orthorhombic magnesium silicide (space group Pnma), (001) slab, thickness t = 16.0 Å / optB86b-vdW / density of electronic states g(E) within roughly 0.2 eV on either side of the Fermi level 0.194 states/eV per atom
hexagonal V2ZnN (space group P63/mmc), neutral vanadium monovacancy (v(V)), supercell size: 32 atoms / WC / density of electronic states g(E) within roughly 0.4 eV on either side of the Fermi level 0.661 states/eV per atom
Mg3Zn2In, (110) slab, thickness: approx. 9 Å, indexing: ordered cell, substitution: Li for outermost Mg / SG4 / calculated band gap 0.00 eV
orthorhombic BaCaZnSe3 (space group Cmcm), neutral barium monovacancy (VBa), 36-atom supercell, referenced to the pure elements / GGA-PBEsol / formation enthalpy 6.49 eV
orthorhombic YPd3Au4 (space group Immm), (100) slab, thickness t = 9.9 Å / TM / density of electronic states g(E) within roughly 0.2 eV on either side of the Fermi level 0.384 states/eV per atom
rhombohedral GeBi2Te4 (space group R-3m), silicon atom occupying a tellurium lattice site (SiTe) (3-fold site), 6.25% Si-doped / HSE / calculated largest E_g near the Fermi energy 0.418 eV / total magnetization of the cell 0.000 μ_B / maximum atom-resolved spin moment 0.000 μ_B; vs experiment: undoped GeBi2Te4 (R-3m): band gap 0.18 eV
CaNiSi2 (space group C2/c), Pb substituting for Si (4-fold site), 1 in 16 / LDA / density of electronic states g(E) within roughly 0.4 eV on either side of the Fermi level 0.428 states/eV per atom
tetragonal Nb3Se12I (space group P4/mnc) / PET-OMat-S (machine-learned potential) / enthalpy of formation -0.57 eV/atom
monoclinic Sn2GeC (space group C2/m) / GGA-PBEsol (remark: doubtful: the cell and its end members may not have kept one structure) / excess enthalpy over a mechanical mixture of C2/m SnGe and C2/m SnC 153.7 meV atom⁻¹
InGaAsSb (space group P2221), (110) surface, 8.6 Å film / HSE12+SOC (remark: doubtful: it includes the strain energy of another functional's geometry) / surface energy per unit area 0.47 J m-2
HfSn2S6 (space group P-31m), sheet, 1 layer / r2SCAN+D3(BJ) / calculated lowest direct bandgap 1.525 eV
tetragonal MgAgSn (space group I4/mmm), neutral interstitial boron atom (B(i)), supercell size: 30 atoms / LDA / density of electronic states g(E) within roughly 0.4 eV on either side of the Fermi level 0.358 states/eV per atom
orthorhombic GaSF (space group Pnnm), two-dimensional (2D) nanosheet, 1L / HISS / calculated band gap 5.66 eV
orthorhombic Y2IrSi (space group Amm2), (010) slab, thickness t = 10.3 Å / optB88-vdW / WF 3.20 eV
orthorhombic InPbClI2 (space group Cmcm), two-dimensional (2D) nanosheet, 1L / HSE / calculated lowest direct bandgap 3.179 eV
tetragonal MnPd9Au2 (space group P4/mmm), silver atom occupying a gold lattice site (AgAu), substituted fraction x = 1/4 / HSE / substitution energy 0.03 eV
trigonal RbNaPtF6 (space group P312), neutral rubidium self-interstitial (Rb(i)), 27-atom supercell, referenced to the pure elements / PET-OMat-S (machine-learned potential) / formation enthalpy -2.37 eV
tetragonal YZrGe (space group P4/nmm), (100) slab, thickness t = 16.5 Å / vdW-DF-cx (remark: doubtful: it includes the strain energy of another functional's geometry) / surface energy per unit area 1.82 J m-2
SrAuZn2Ga (space group I4mm), neutral Zn vacancy, 25-atom cell, from the pure elements / r²SCAN / formation enthalpy 0.91 eV
tetragonal SmNi4Sn2 (space group I4/mcm) / GGA-PBEsol / density of electronic states g(E) within roughly 0.4 eV on either side of the Fermi level 1.754 states/eV per atom / spin polarization near the Fermi level 60.84 % / maximum atom-resolved spin moment 5.540 μ_B
SrLiAgO2 (space group P-4m2) / GGA-PBEsol / average volume per atom 15.0 A^3/atom
tetragonal SrMnRhGe2 (space group I-4m2), (100) slab, thickness t = 6.2 Å / HSE / density of electronic states g(E) within roughly 0.2 eV on either side of the Fermi level 0.334 states/eV per atom / spin polarization near the Fermi level -4.53 % / maximum atom-resolved spin moment 4.008 μ_B
In2Ga2PAs3 (space group Pm), Si substituting for As (site 6 of 6), 1 in 12 / HSE (remark: doubtful: it includes the strain energy of another functional's geometry) / substitution energy 1.84 eV
MgV4O10 (space group Amm2) / LAK / density of electronic states g(E) within roughly 0.4 eV on either side of the Fermi level 0.190 states/eV per atom / spin polarization near the Fermi level 89.56 % / maximum atom-resolved spin moment 0.902 μ_B